DFT results

Crystal	Space group	Theory	Volume [Å³ per atom]
Al3CoIrNiZr3	P-62m	mBEEF	16